First-principles data

DFT (r2SCAN) run on Mg₂ZrPt₅ (I4/mmm) finished: optical dielectric constant (real part, 633 nm) = 15, ε″(633 nm) = 27
DFT (r2SCAN) run on La3Pt4P4 (Immm) finished: optical dielectric constant (real part, 633 nm) = 3.8, ε″(633 nm) = 13